Computed values

compound & symmetry & functional & result \\
\hline
V6BaK4O18 & R3c, No. 161 & r²SCAN & barium electric field gradient (Vzz) 9.09 ×10²¹ V/m²; EFG asymmetry parameter η at the Ba site 0.00; Ba NQCC (absolute value) 51.9 MHz; highest Ba NQR frequency 25.9 MHz \\
PuMgTlCl6 & P-31c, No. 163 & r²SCAN+U & thallium electric field gradient (Vzz) -2.54 ×10²¹ V/m²; EFG asymmetry parameter η at the Tl site 0.23; magnesium electric field gradient (Vzz) -0.072 ×10²¹ V/m²; EFG asymmetry parameter η at the Mg site 0.54; Mg NQCC (absolute value) 0.347 MHz; highest Mg NQR frequency 0.099 MHz \\